In, (001) film, about 7 Å thick, with Al for the outermost In by optB86b-vdW (remark: doubtful) => density of states within about 0.2 eV of the Fermi level 0.708 states/eV per atom